Calculated properties

the elementary step MoO2Br2* → MoO2Br* + Br* on O-covered Mo(110) with 6.2 preadsorbed O atoms per nm² (cell cross-section 1.12 nm^2) was studied in harmonic transition-state theory on r2SCAN+rVV10//rev-vdW-DF2 (remark: the same calculation in rev-vdW-DF2 missed its lab check on clean surfaces' barriers; the layer rearranges into a higher form than its reference, and a lower one may exist; may be too fast, as any rise to the separated fragments isn't counted), where its log10 of the reaction probability per collision from the gas (300 °C, if the layer doesn't block it) equals 0.0.
the reaction Ir(MeCp)(cod)* → Ir(cyclo[C(CH2)CHCHCHCH])(cod)* + H* on Ir(111) precovered with 0.6 (MeCp) per nm² (1.61 nm² cell, cod: 1,5-cyclooctadiene) was studied in harmonic transition-state theory on r2SCAN+rVV10//rev-vdW-DF2 (remark: the same calculation in rev-vdW-DF2 missed its lab check on clean surfaces' barriers; any barrier to entering the layer is left out; may be too fast, as any rise to the separated fragments isn't counted), where its log10 of the reaction probability per collision from the gas (300 °C, if the layer doesn't block it) equals 0.0.
Within harmonic transition-state theory on RPBE//rev-vdW-DF2, the reaction Cu(acac)2* → Cu(acac)* + acac* on Al-terminated θ-CuAl2(001) precovered with 10.9 O per nm² (1.83 nm² cell, acac: acetylacetonate) (remark: the layer has a lower arrangement that the search missed; the surface itself rearranges; counts from the reactant's rearranged layer; the top may be too high, as its layer is in a higher form than the reactant's; only an estimate, as no saddle converged; further bonds break past the saddle) is found to have a log10 of the reaction probability per collision from the gas (300 °C, if the layer doesn't block it) of -3.8.
the reaction Ru(chd)(CO)3* → Ru(cyclo[CH2CHCHCHCHCH])(CO)3* + H* on Ru(0001) precovered with 7.5 NH per nm² (1.59 nm² cell, chd: 1,3-cyclohexadiene) was studied in harmonic transition-state theory on RPBE//rev-vdW-DF2 (remark: a lower path, on which other bonds change too, may exist; may be too fast, as any rise to the separated fragments isn't counted), where its log10 of the reaction probability per collision from the gas (300 °C, if the layer doesn't block it) equals -26.5.